* Au2ReBr2Cl4 (P21212): r²SCAN+rVV10 largest site-resolved magnetic moment 1.55 Bohr magnetons, volume magnetization μ_0M 0.00 T, spin polarization ratio at the Fermi energy (absolute value) 0.0 %, magnetic energy difference ΔE = E_other − E_FM (lowest-energy other order) -40 meV per magnetic atom
* Mn4O3 (P-42m): DFT-r2SCAN largest site-resolved magnetic moment 3.70 Bohr magnetons, volume magnetization μ_0M 0.00 T, magnetic energy difference ΔE = E_other − E_FM (lowest-energy other order) -382.1 meV per magnetic atom
* Zr3VSb5 (P63/mcm, #193): DFT-PBE largest site-resolved magnetic moment 1.72 Bohr magnetons, volume magnetization μ_0M 0.00 T, spin polarization ratio at the Fermi energy (absolute value) 0.0 %, magnetic energy difference ΔE = E_other − E_FM (lowest-energy other order) -76.2 meV per magnetic atom
* MnVO4 (P2/c, #13): DFT-r2SCAN largest site-resolved magnetic moment 2.90 Bohr magnetons, volume magnetization μ_0M 0.82 T, spin polarization ratio at the Fermi energy (absolute value) 100 %, magnetic energy difference ΔE = E_other − E_FM (lowest-energy other order) 27.3 meV per magnetic atom
* Fe2SiO4F (C2/c): PBE+U largest site-resolved magnetic moment 3.86 Bohr magnetons, volume magnetization μ_0M 0.00 T, magnetic energy difference ΔE = E_other − E_FM (lowest-energy other order) -25 meV per magnetic atom
* KYMn2Te4 (Cm, #8): DFT-r2SCAN largest site-resolved magnetic moment 4.42 Bohr magnetons, volume magnetization μ_0M 0.00 T, magnetic energy difference ΔE = E_other − E_FM (lowest-energy other order) -66 meV per magnetic atom
* Bi2NiHfO6 (R3, #146): DFT-r2SCAN largest site-resolved magnetic moment 1.67 Bohr magnetons, volume magnetization μ_0M 0.00 T, magnetic energy difference ΔE = E_other − E_FM (lowest-energy other order) -2 meV per magnetic atom
* CsAgUS3 (Cmcm, #63): r²SCAN+rVV10 largest site-resolved magnetic moment 1.94 Bohr magnetons, volume magnetization μ_0M 0.14 T
* Sc2H (P-6m2, #187): DFT-PBE largest site-resolved magnetic moment 0.29 Bohr magnetons, volume magnetization μ_0M 0.00 T, spin polarization ratio at the Fermi energy (absolute value) 0.0 %, magnetic energy difference ΔE = E_other − E_FM (lowest-energy other order) -5 meV per magnetic atom
* Ba4CuRuO8 (C2/m, #12): DFT-r2SCAN largest site-resolved magnetic moment 1.45 Bohr magnetons, volume magnetization μ_0M 0.00 T, spin polarization ratio at the Fermi energy (absolute value) 0.0 %, magnetic energy difference ΔE = E_other − E_FM (lowest-energy other order) -63 meV per magnetic atom
* TiMo2Mn4Al (R-3m): DFT-r2SCAN largest site-resolved magnetic moment 1.24 Bohr magnetons, volume magnetization μ_0M 0.00 T, spin polarization ratio at the Fermi energy (absolute value) 0.0 %, magnetic energy difference ΔE = E_other − E_FM (lowest-energy other order) -21.9 meV per magnetic atom
* Na2FeCl4 (Pbam, #55): r²SCAN+U+rVV10 largest site-resolved magnetic moment 3.60 Bohr magnetons, volume magnetization μ_0M 0.00 T, magnetic energy difference ΔE = E_other − E_FM (lowest-energy other order) -1 meV per magnetic atom
* CmBr3 (Cmcm, #63): r²SCAN+rVV10 largest site-resolved magnetic moment 6.77 Bohr magnetons, volume magnetization μ_0M 0.00 T, magnetic energy difference ΔE = E_other − E_FM (lowest-energy other order) -2 meV per magnetic atom
* YFe2Co3 (P6/mmm, #191): DFT-r2SCAN largest site-resolved magnetic moment 2.82 Bohr magnetons, volume magnetization μ_0M 1.32 T, spin polarization ratio at the Fermi energy (absolute value) 48 %, magnetic energy difference ΔE = E_other − E_FM (lowest-energy other order) 252 meV per magnetic atom
* V5Mn4Cu (P4/mmm, #123): DFT-r2SCAN (remark: the magnetic order is undecided) largest site-resolved magnetic moment 2.69 Bohr magnetons, volume magnetization μ_0M 0.00 T, spin polarization ratio at the Fermi energy (absolute value) 0.0 %
* CaNi3Mn4O12 (R3): DFT-r2SCAN largest site-resolved magnetic moment 2.49 Bohr magnetons, volume magnetization μ_0M 0.36 T, magnetic energy difference ΔE = E_other − E_FM (lowest-energy other order) -83 meV per magnetic atom
* MnWCl5 (C2221): r²SCAN+U largest site-resolved magnetic moment 4.39 Bohr magnetons, volume magnetization μ_0M 0.00 T
* Mn(NH3)S (P-1): r²SCAN+rVV10 largest site-resolved magnetic moment 3.86 Bohr magnetons, volume magnetization μ_0M 0.00 T, magnetic energy difference ΔE = E_other − E_FM (lowest-energy other order) -238.7 meV per magnetic atom
* Fe7RhN (P42/mmc, #131): DFT-r2SCAN largest site-resolved magnetic moment 2.97 Bohr magnetons, volume magnetization μ_0M 2.29 T, spin polarization ratio at the Fermi energy (absolute value) 8 %, magnetic energy difference ΔE = E_other − E_FM (lowest-energy other order) 140 meV per magnetic atom
* Fe2RhB (Cmcm): DFT-r2SCAN (remark: the magnetic order is undecided) largest site-resolved magnetic moment 3.05 Bohr magnetons, volume magnetization μ_0M 0.00 T, spin polarization ratio at the Fermi energy (absolute value) 0.0 %, magnetic energy difference ΔE = E_other − E_FM (lowest-energy other order) -1 meV per magnetic atom
* Sr2CoTiO6 (Fm-3m): r²SCAN+U (remark: the magnetic order is undecided) largest site-resolved magnetic moment 0.89 Bohr magnetons, volume magnetization μ_0M 0.10 T, magnetic energy difference ΔE = E_other − E_FM (lowest-energy other order) 1 meV per magnetic atom
* KV2O4 (P21/m): r²SCAN+U (remark: the magnetic order is undecided) largest site-resolved magnetic moment 1.40 Bohr magnetons, volume magnetization μ_0M 0.37 T, magnetic energy difference ΔE = E_other − E_FM (lowest-energy other order) 0.0 meV per magnetic atom
* Li4MgNi3O8 (R-3m): r²SCANh largest site-resolved magnetic moment 0.90 Bohr magnetons, volume magnetization μ_0M 0.18 T, magnetic energy difference ΔE = E_other − E_FM (lowest-energy other order) 1 meV per magnetic atom
* CsVF3 (P63/mmc, #194): PBE+U largest site-resolved magnetic moment 2.23 Bohr magnetons, volume magnetization μ_0M 0.00 T, magnetic energy difference ΔE = E_other − E_FM (lowest-energy other order) -91 meV per magnetic atom
* MoF3 (R-3c): DFT-r2SCAN largest site-resolved magnetic moment 1.68 Bohr magnetons, volume magnetization μ_0M 0.00 T, magnetic energy difference ΔE = E_other − E_FM (lowest-energy other order) -40.2 meV per magnetic atom [experiment: ordered moment 3 μB (rhombohedral VF3 type, for Mo, approximate, neutron diffraction)]
* KMnCrCl6 (Pc): DFT-PBE largest site-resolved magnetic moment 4.23 Bohr magnetons, volume magnetization μ_0M 0.42 T, magnetic energy difference ΔE = E_other − E_FM (lowest-energy other order) 14 meV per magnetic atom
* LiNiRhF6 (P42nm, #102): DFT-PBE largest site-resolved magnetic moment 1.62 Bohr magnetons, volume magnetization μ_0M 0.00 T, magnetic energy difference ΔE = E_other − E_FM (lowest-energy other order) -3 meV per magnetic atom
* Mn3Co6Sn2As (Cmcm, #63): DFT-r2SCAN largest site-resolved magnetic moment 3.44 Bohr magnetons, volume magnetization μ_0M 1.22 T, spin polarization ratio at the Fermi energy (absolute value) 62 %, magnetic energy difference ΔE = E_other − E_FM (lowest-energy other order) 87 meV per magnetic atom
* Fe2C (Pnnm, #58): DFT-r2SCAN (remark: the magnetic order is undecided) largest site-resolved magnetic moment 1.94 Bohr magnetons, volume magnetization μ_0M 1.58 T, spin polarization ratio at the Fermi energy (absolute value) 67 %, magnetic energy difference ΔE = E_other − E_FM (lowest-energy other order) 3 meV per magnetic atom [experiment: Fe2C (χ, C2/c): saturation moment per atom 1.17 μB]
* CrOBr (Pmmn, #59): r²SCAN+rVV10 (remark: the magnetic order is undecided) largest site-resolved magnetic moment 2.44 Bohr magnetons, volume magnetization μ_0M 0.67 T, magnetic energy difference ΔE = E_other − E_FM (lowest-energy other order) 0.2 meV per magnetic atom
* NpAl2 (Fd-3m, #227): DFT-r2SCAN largest site-resolved magnetic moment 3.84 Bohr magnetons, volume magnetization μ_0M 0.00 T, spin polarization ratio at the Fermi energy (absolute value) 0.0 %, magnetic energy difference ΔE = E_other − E_FM (lowest-energy other order) -164 meV per magnetic atom [experiment: ordered moment 1.5 μB (cubic Laves phase (MgCu2 type), for Np, neutron diffraction or Mössbauer), saturation moment per atom 0.533 μB (cubic, magnetization)]
* inverse spinel NiFe2O4 (Imma, #74): DFT-r2SCAN largest site-resolved magnetic moment 3.82 Bohr magnetons, volume magnetization μ_0M 0.33 T, magnetic energy difference ΔE = E_other − E_FM (lowest-energy other order) -299.7 meV per magnetic atom [experiment: NiFe2O4 (inverse spinel, Fd-3m): ordered moment 4.86 μB (for Fe, tetrahedral A site, neutron diffraction); NiFe2O4 (spinel, Fd-3m): saturation magnetisation 0.34 T (293 K)]